Simulation summary

Mg3YSc3 (space group P63/m), (0001) surface, 13.1 Å film by PBEsol → surface energy per unit area 1.08 J m-2
PtRh2V3(110) surface (space group No. 123), 7.6 Å film by PET-MAD-S 1.6 (machine-learned potential) → surface energy per unit area 2.77 J m-2
Cu2InAlS2Se2 (space group C2), (100) surface, 8.3 Å film by HSE06 → surface energy per unit area 0.90 J m-2
BaZnTiSe4 (space group P4/nbm), (100) surface, 8.1 Å film by HISS (remark: doubtful: it includes the strain energy of another functional's geometry) → surface energy per unit area 0.19 J m-2
ZnPt2LaSi(100) surface (space group No. 129), 4.2 Å film by PBEsol → surface energy per unit area 1.22 J m-2
In5NAs3Sb (space group R3m), (11-20) surface, 4.2 Å film by HSE06 (remark: doubtful: it includes the strain energy of another functional's geometry) → surface energy per unit area 0.24 J m-2
SnPt2Y(10-10) surface (space group No. 194), 3.9 Å film by r2SCAN → surface energy per unit area 1.76 J m-2
Zn2OSe (space group I-42d), (110) surface, 3.6 Å film by SevenNet-l3i5 (machine-learned potential) → surface energy per unit area 0.26 J m-2
Co3Fe2Mn(010) surface (space group No. 65), 6.0 Å film by r2SCAN (remark: doubtful: it includes the strain energy of another functional's geometry) → surface energy per unit area 2.43 J m-2
Mg2LaPt2 (space group I4/mmm), (100) surface, 10.2 Å film by LDA (remark: doubtful: it includes the strain energy of another functional's geometry) → surface energy per unit area 1.23 J m-2
Mg4Zr5 (space group I4/mmm), (100) surface, 18.8 Å film by LDA (remark: doubtful: it includes the strain energy of another functional's geometry) → surface energy per unit area 1.66 J m-2
YNbIr2Sb2 (space group Pmn21), (110) surface, 8.0 Å film by LDA (remark: doubtful: it includes the strain energy of another functional's geometry) → surface energy per unit area 2.01 J m-2
Cu4Ag2Ni(11-20) surface (space group No. 160), 5.3 Å film by r²SCAN+rVV10 (remark: doubtful: it includes the strain energy of another functional's geometry) → surface energy per unit area 1.66 J m-2
Pt8Zr(110) surface (space group No. 139), 11.9 Å film by HSE06 (remark: doubtful: it includes the strain energy of another functional's geometry) → surface energy per unit area 1.85 J m-2
CaRhN (space group P4/mmm), (110) surface, 7.5 Å film by HSE06 (remark: doubtful: it includes the strain energy of another functional's geometry) → surface energy per unit area 0.77 J m-2
AgSn4Se5 (space group I4/m), (110) surface, 13.0 Å film by HSE06 (remark: doubtful: it includes the strain energy of another functional's geometry) → surface energy per unit area 0.23 J m-2
AgAu2RhMg4(11-20) surface (space group No. 166), 6.8 Å film by PET-MAD-S 1.6 (machine-learned potential) → surface energy per unit area 1.11 J m-2
MgSr5(10-10) surface (space group No. 189), 12.1 Å film by TM (remark: doubtful: it includes the strain energy of another functional's geometry) → surface energy per unit area 0.50 J m-2
neptunium(100) surface (space group No. 129), 6.8 Å film by HSE06 (remark: doubtful: it includes the strain energy of another functional's geometry) → surface energy per unit area 1.65 J m-2
CuNiTe(001) surface (space group No. 129), 5.8 Å film by PBEsol → surface energy per unit area 0.51 J m-2
MgB(11-20) surface (space group No. 166), 7.8 Å film by HSE06 (remark: doubtful: it includes the strain energy of another functional's geometry) → surface energy per unit area 1.73 J m-2
GaZnBa(11-20) surface (space group No. 194), 4.4 Å film by r2SCAN → surface energy per unit area 0.68 J m-2
Ge2STe(010) surface (space group No. 11), 6.0 Å film by PBEsol → surface energy per unit area 0.39 J m-2
MgLaPd2 (space group R-3m), (11-20) surface, 9.0 Å film by HSE06 (remark: doubtful: it includes the strain energy of another functional's geometry) → surface energy per unit area 1.08 J m-2
CuAg6Au5(001) surface (space group No. 71), 18.1 Å film by EAM (force field) → surface energy per unit area 1.09 J m-2
In2NiPd(110) surface (space group No. 225), 9.0 Å film by r2SCAN → surface energy per unit area 0.90 J m-2
Zn2YGe2(110) surface (space group No. 63), 7.8 Å film by SG4 (remark: doubtful: it includes the strain energy of another functional's geometry) → surface energy per unit area 1.31 J m-2
GaCoFe4(101) surface (space group No. 123), 10.8 Å film by PBEsol → surface energy per unit area 2.46 J m-2
Al3Fe2Mn(101) surface (space group No. 123), 10.8 Å film by r2SCAN → surface energy per unit area 1.89 J m-2
β-cristobalite-type germanium dioxide(110) surface (space group No. 122), 5.4 Å film by SevenNet-0 (machine-learned potential) → surface energy per unit area 1.35 J m-2
TaVC2(100) surface (space group No. 12), 6.5 Å film by vdW-DF (remark: doubtful: it includes the strain energy of another functional's geometry) → surface energy per unit area 1.41 J m-2
RbCsH2Cl4(100) surface (space group No. 97), 14.3 Å film by r²SCAN+SOC (remark: doubtful: it includes the strain energy of another functional's geometry) → surface energy per unit area 0.12 J m-2